Simulation summary

r2SCAN meta-GGA predicts that the (001) surface plane of orthorhombic Hf2N (dihafnium nitride) (space group Pnnm, no. 58) (d_slab = 4.8 Å) has a DOS near E_F (about ±0.2 eV) of 0.813 states/eV per atom. r2SCAN+D3(BJ) predicts that a sheet of NiI3 (space group R-3) (1 layer) has a cleavage energy of 0.2 J/m2.